Computed values

| Formula | Space group | Case | Method | Result | measured |
|---|---|---|---|---|---|
| tetragonal CuTiF6 | I4/m, No. 87 | - | SevenNet-l3i5 (machine-learned potential) | ΔH_f -2.72 eV atom⁻¹ | - |
| orthorhombic Co5Ti6 | Immm, No. 71 | on the lattice of Co5Al6 | r2SCAN | mean nearest-neighbor separation 2.418 Å; mean first-shell distance at the Ti site 2.627 Å | - |
| monoclinic CdSn2O2I2 | C2/m, No. 12 | on the lattice of CdSn2O2Br2 | HSE06 | calculated energy band gap 1.95 eV | - |
| tetragonal HgWO4 | I41/a, No. 88 | - | HSE06 | ΔH_f -1.47 eV atom⁻¹ | HgWO4 (C2/c): formation enthalpy -937 kJ/mol, or -1.62 eV/atom (298 K) |